Computed values

transition-state theory on rev-vdW-DF2//r²SCAN+rVV10 gives HfCl4 adsorbed on a full inhibitor layer of methanethiol (bound by MeSH → CH3S* + ½ H2; 6.1 per nm²) on clean Cu(111) surface (supercell area of 1.48 nm²) (remark: not checked against measurements; the inhibitors move aside, over an unknown barrier; with estimated vibrations) an Arrhenius E_a for molecular desorption at 250 °C of 0.66 eV, a log10 of the rate constant for non-dissociative desorption in s⁻¹ at 150 °C of 9.0, a log10 of the rate constant for non-dissociative desorption in s⁻¹ at 250 °C of 10.5 and a log10 of the rate constant for non-dissociative desorption in s⁻¹ at 350 °C of 11.5.
transition-state theory on optB88-vdW//r²SCAN+rVV10 gives HfI4 adsorbed on a full inhibitor layer of trimethoxy(propyl)silane (bound by Si(nPr)(OMe)3 + H* → SiC5H13O2* + CH4O; 2.5 per nm²), less one molecule per cell, on amorphous HfO2 with 6.7 OH per nm² (1.19 nm² cell) (remark: not checked against measurements; one patch of a glass that a learned potential made; with estimated vibrations) an Arrhenius E_a for molecular desorption at 250 °C of 1.55 eV, a log10 of the rate constant for non-dissociative desorption in s⁻¹ at 150 °C of 0.4, a log10 of the rate constant for non-dissociative desorption in s⁻¹ at 250 °C of 3.9 and a log10 of the rate constant for non-dissociative desorption in s⁻¹ at 350 °C of 6.3.
transition-state theory on ωB97M-V//r²SCAN+rVV10 gives Mo(CO)6 adsorbed on a full inhibitor layer of HCOOH (bound by HCOOH + OH* → CHO2* + H2O; 4.1 per nm²) on amorphous SiO2 with 4.1 OH per nm² (1.45 nm² cell) (remark: not checked against measurements; one patch of a glass that a learned potential made; the slab has a lower form; with estimated vibrations) an Arrhenius E_a for molecular desorption at 250 °C of 0.47 eV, a log10 of the rate constant for non-dissociative desorption in s⁻¹ at 150 °C of 10.8, a log10 of the rate constant for non-dissociative desorption in s⁻¹ at 250 °C of 11.9 and a log10 of the rate constant for non-dissociative desorption in s⁻¹ at 350 °C of 12.6.
transition-state theory on rev-vdW-DF2//r²SCAN+rVV10 predicts that tricarbonyl(1,3-cyclohexadiene)ruthenium adsorbed on bare (100) face of TiN (supercell area of 1.16 nm²) (remark: not checked against measurements) has an Arrhenius E_a for molecular desorption at 250 °C of 1.05 eV, a log10 of the rate constant for non-dissociative desorption in s⁻¹ at 150 °C of 7.8, a log10 of the rate constant for non-dissociative desorption in s⁻¹ at 250 °C of 10.2, a log10 of the rate constant for non-dissociative desorption in s⁻¹ at 350 °C of 11.8 and a log10 of the rate constant for non-dissociative desorption in s⁻¹ at 450 °C of 13.0.
transition-state theory on rev-vdW-DF2//r²SCAN+rVV10 gives MoCl5 adsorbed on clean Ir(111) surface (supercell area of 1.02 nm²) (remark: this method missed its lab check on desorption) an Arrhenius E_a for molecular desorption at 250 °C of 3.37 eV, a log10 of the rate constant for non-dissociative desorption in s⁻¹ at 150 °C of -21.1, a log10 of the rate constant for non-dissociative desorption in s⁻¹ at 250 °C of -13.4, a log10 of the rate constant for non-dissociative desorption in s⁻¹ at 350 °C of -8.2 and a log10 of the rate constant for non-dissociative desorption in s⁻¹ at 450 °C of -4.5.
transition-state theory on rev-vdW-DF2//r²SCAN+rVV10 predicts that HfCl4 adsorbed on a full inhibitor layer of acetic acid (bound by AcOH + NH2* → C2H3O2* + NH3; 4.3 per nm²), less one molecule per cell, on amorphous Si3N4 with 4.3 NH2 and 4.3 NH per 100 Å² of surface (supercell area of 1.16 nm²) (remark: not checked against measurements; one patch of a glass that a learned potential made; the slab has a lower form; with estimated vibrations) has an Arrhenius E_a for molecular desorption at 250 °C of 1.75 eV, a log10 of the rate constant for non-dissociative desorption in s⁻¹ at 150 °C of -3.8, a log10 of the rate constant for non-dissociative desorption in s⁻¹ at 250 °C of 0.2 and a log10 of the rate constant for non-dissociative desorption in s⁻¹ at 350 °C of 2.9.
transition-state theory on ωB97M-V//r²SCAN+rVV10 predicts that (dimethylamino)trimethylsilane adsorbed on a-Al2O3 (F coverage: 7.2 nm⁻²) (supercell area of 1.11 nm²) (remark: not checked against measurements; one patch of a glass that a learned potential made; the slab has a lower form) has an Arrhenius E_a for molecular desorption at 250 °C of 1.84 eV, a log10 of the rate constant for non-dissociative desorption in s⁻¹ at 150 °C of -2.1, a log10 of the rate constant for non-dissociative desorption in s⁻¹ at 250 °C of 2.1, a log10 of the rate constant for non-dissociative desorption in s⁻¹ at 350 °C of 4.9 and a log10 of the rate constant for non-dissociative desorption in s⁻¹ at 450 °C of 6.9.
transition-state theory on r²SCAN+rVV10 predicts that RuO4 adsorbed on a full inhibitor layer of trimethylamine (bound by NMe3 → C3H8N* + ½ H2; 3.2 per nm²) on bare Ru(0001) (1.57 nm² cell) (remark: not checked against measurements; with estimated vibrations) has an Arrhenius E_a for molecular desorption at 250 °C of 4.31 eV, a log10 of the pre-exponential factor for molecular desorption in s⁻¹ at 250 °C of 17.7, a log10 of the rate constant for non-dissociative desorption in s⁻¹ at 150 °C of -33.6, a log10 of the rate constant for non-dissociative desorption in s⁻¹ at 250 °C of -23.8 and a log10 of the rate constant for non-dissociative desorption in s⁻¹ at 350 °C of -17.1.
transition-state theory on optB88-vdW//r²SCAN+rVV10 gives trichloro(cyclopentadienyl)hafnium adsorbed on native copper oxide modeled as Cu2O(100) with 5.6 bridging OH nm⁻² (supercell area of 1.43 nm²) (remark: not checked against measurements; includes a rearrangement of the surface) an Arrhenius E_a for molecular desorption at 250 °C of 1.15 eV, a log10 of the rate constant for non-dissociative desorption in s⁻¹ at 150 °C of 4.6, a log10 of the rate constant for non-dissociative desorption in s⁻¹ at 250 °C of 7.3, a log10 of the rate constant for non-dissociative desorption in s⁻¹ at 350 °C of 9.1 and a log10 of the rate constant for non-dissociative desorption in s⁻¹ at 450 °C of 10.3.
transition-state theory on optB88-vdW//r²SCAN+rVV10 predicts that TaCl5 adsorbed on a full inhibitor layer of aniline (bound by aniline → C6H6N* + ½ H2; 2.6 per nm²) on clean Mo(110) surface (supercell area of 1.54 nm²) (remark: not checked against measurements; with estimated vibrations) has an Arrhenius E_a for molecular desorption at 400 °C of 0.90 eV, a log10 of the rate constant for non-dissociative desorption in s⁻¹ at 250 °C of 9.0, a log10 of the rate constant for non-dissociative desorption in s⁻¹ at 400 °C of 10.9 and a log10 of the rate constant for non-dissociative desorption in s⁻¹ at 550 °C of 12.1.
transition-state theory on optB88-vdW//r²SCAN+rVV10 predicts that MoO2Cl2 adsorbed on a full inhibitor layer of pyridine (bound by pyridine → C5H4N* + H*; 3.8 per nm²) on bare C54-phase TiSi2(001) (supercell area of 1.57 nm²) (remark: not checked against measurements; it binds more strongly between the inhibitors; the adsorbed precursor is ionized, so this holds only at about one per cell; the slab has a lower form; with estimated vibrations) has an Arrhenius E_a for molecular desorption at 400 °C of 1.20 eV, a log10 of the rate constant for non-dissociative desorption in s⁻¹ at 250 °C of 4.8, a log10 of the rate constant for non-dissociative desorption in s⁻¹ at 400 °C of 7.4 and a log10 of the rate constant for non-dissociative desorption in s⁻¹ at 550 °C of 9.1.
transition-state theory on optB88-vdW//r²SCAN+rVV10 gives MoCl5 adsorbed on a full inhibitor layer of butylphosphonic acid (bound by BuPO3H2 + H* → PC4H10O3* + H2; 5.1 per nm²) on H-capped silicon (100)-(2×1) surface, one H on each atom of the dimers (supercell area of 1.18 nm²) (remark: not checked against measurements; with estimated vibrations) an Arrhenius E_a for molecular desorption at 400 °C of 0.78 eV, a log10 of the rate constant for non-dissociative desorption in s⁻¹ at 250 °C of 9.0, a log10 of the rate constant for non-dissociative desorption in s⁻¹ at 400 °C of 10.7 and a log10 of the rate constant for non-dissociative desorption in s⁻¹ at 550 °C of 11.7.